DFT results

Task: estimate the r2SCAN result for RuNi3SiGe (P-6m2).
Answer: density of states within about 0.2 eV of the Fermi level 0.613 states/eV per atom

Q: What does rVV10 give for the iron iridium copper germanide Fe4IrCuGe2 (P-4m2, #115)?
A: The density of states within about 0.2 eV of the Fermi level is 0.732 states/eV per atom, the spin polarisation near the Fermi level is -58.29 % and the largest spin moment on one atom is 2.290 μB.

Task: estimate the TPSS result for the hafnium titanium vanadium nitride HfTiV2N4 (Pmm2, #25) (uniaxially strained by +1.6% along [001]).
Answer: density of states within about 0.2 eV of the Fermi level 0.603 states/eV per atom

Task: estimate the AM05 result for FeCoPdNi (P2/m).
Answer: density of states within about 0.2 eV of the Fermi level 0.947 states/eV per atom, mean Fermi velocity 3.140 10⁵ m/s, spin polarisation near the Fermi level -68.82 % and largest spin moment on one atom 2.811 μB

Q: What does HISS give for intermetallic TiMo5 (Cmmm, #65)?
A: The density of states within about 0.2 eV of the Fermi level is 0.361 states/eV per atom.

Q: What does PBEsol+SOC give for intermetallic CaFe5 (P6/mmm, #191)?
A: The density of states within about 0.2 eV of the Fermi level is 1.109 states/eV per atom, the largest spin moment on one atom is 2.398 μB and the largest orbital moment on one atom, in size is 0.057 μB.

Q: What does PBEsol give for Nb2Pd4InGa (Pmmm) (+6.75% shear strain between [001] and [100])?
A: The density of states within about 0.2 eV of the Fermi level is 0.642 states/eV per atom, the energy relative to the unstrained cell is 21.10 meV/atom and the shear stress is 6.261 GPa.

Task: estimate the revTPSS result for BaCaScTiO6 (F-43m, #216) (in the BaSrScTiO6 lattice).
Answer: density of states within about 0.2 eV of the Fermi level 0.577 states/eV per atom